Calculated properties

Crystal  System  Method  Remark  Stable defect charge state q from VBM to CBM of Si [e]
V_Si(H)_2 complex in the near-interface region of Si3N4 on Si(001)  in the silicon, 1.2 Å away from interface 1  HISS  one site in one model; shallow levels aren't counted; includes a wider rearrangement of the stack  0.00
Si_3≡Si• + O near the HfSiO4/Si(001) interface  0.6 Å deep in Si, interface 2, bottom Si(001)/HfSiO4 interface  DFT-HSE06  one site in one model; shallow levels aren't counted; a lower structure may be missing; the passivant also bonds to other atoms; includes a wider rearrangement of the stack  -1